Calculated properties

CoNi3Si8 [Pmmm] by RPBE (remark: doubtful: it includes the strain energy of another functional's geometry) => ΔH_f -0.34 eV per atom
Cd2HfPbO6 [I4/m, tetragonal] by DFT-PBE => ΔH_f -1.60 eV per atom
Nb5V2C3N4 [Imm2, orthorhombic] by DFT-PBE (remark: doubtful: it includes the strain energy of another functional's geometry) => ΔH_f -0.91 eV per atom
Ac3Ge [P63/mmc] by DFT-PBEsol => ΔH_f -0.21 eV per atom
InGaSe2 [P63mc, hexagonal] by PET-OMat-S+D3(BJ) (machine-learned potential) => ΔH_f -0.50 eV per atom
Hg2STe [P-4m2, tetragonal] by DFT-r2SCAN => ΔH_f -0.18 eV per atom
hexagonal Ni2In [P63/mmc] by DFT-PBEsol (remark: doubtful: it includes the strain energy of another functional's geometry) => ΔH_f 0.01 eV per atom
Al4Sb3As [P-43m] by DFT (LDA) => ΔH_f -0.25 eV per atom
LiInTe2 [Imma, orthorhombic] by DFT-PBEsol => ΔH_f -0.50 eV per atom
Ba2ZrPbO6 [P4/mmm, tetragonal] by DFT-PBE => ΔH_f -2.48 eV per atom
GaY2BBi4 [P3m1] by PET-OMat-S (machine-learned potential) => ΔH_f 0.22 eV per atom
YSc2InN4 [I-4m2, tetragonal] by DFT-PBEsol => ΔH_f -1.42 eV per atom